Calculated properties

C2 Ga1 V1 (P63mc), mercury substituting for gallium (Hg(Ga)), x_Hg = 12.5% by GGA-PBEsol → unit-cell parameter a 3.335 angstrom, relative change in volume per atom 1.676 %
Ag1 I1 (I4/mmm), tellurium substituting for iodine (TeI), 1-in-16 doping, with -0.8% equibiaxial strain parallel to (001) by GGA-PBEsol → unit-cell parameter a 4.198 angstrom, cell length c 5.999 angstrom, average of the 6 shortest interatomic distances from the doping site 2.856 angstrom, relative change in volume per atom -0.483 %